Calculations on S incorporated on the O sublattice (next to 1 P) in serrabrancaite (H2MnO5P) (1 in 20) with DFT-PBEsol (remark: not the ground state) yield a substitution energy of 3.26 eV.